Calculated properties

ZrTeSe₂ (P2₁/m)
functional: HSE06
computed least direct gap: 0.18 eV
computed band gap with spin-orbit coupling: 0.06 eV

Ca₂PtO₄ (Pbca)
functional: HSE06
computed least direct gap: 2.41 eV

Tl₂ReO₃F₃ (P3m1)
functional: HSE06
computed least direct gap: 4.11 eV
computed band gap with spin-orbit coupling: 3.66 eV

olivine-type Mg₂SnSe₄
functional: HSE06
computed least direct gap: 2.37 eV